Computed values

[rMS-RPBEl] trigonal Ir3RhPt2 (P3m1, No. 156) (remark: doubtful: it includes the strain energy of another functional's geometry): formation energy per atom = 0.1 eV/atom
[r²SCAN] monoclinic Ag2Cu2AlInGa2Se4Te4 (C2, No. 5), (100)-plane biaxial strain: -1%: average volume per atom = 26 Å3/atom
[WC] rhombohedral CsPtF6 (R-3m, No. 166): density of states within about 0.2 eV of the Fermi energy = 1.584 states/eV per atom
[r²SCAN] trigonal FrAg3S2 (P-3m1, No. 164): Debye temperature derived from elastic moduli = 121.1 K
[MS0] Pb2AlNbO6 (Fm-3m): direction-averaged hole mass m_h (harmonic mean) = 0.433 m₀
[GGA-PBEsol] orthorhombic FeCo3Ag (Cmcm, No. 63): formation energy per atom = 0.3 eV/atom
[r²SCAN] tetragonal Sr2SnO4 (P4_2/ncm, No. 138), ε_[001] = +1%, uniaxial: energy at which optical absorption first reaches 10 per micrometre = 4.764 eV, R(589 nm) = 10.24 %, n at 589 nm = 1.941, k at 589 nm = 0.000, n at 193 nm = 2.455, k at 193 nm = 0.586
[vdW-DF2] tetragonal CdScBi (P4/nmm, No. 129): softest optical mode frequency at q = 0 (negative if unstable) = 45.06 cm⁻¹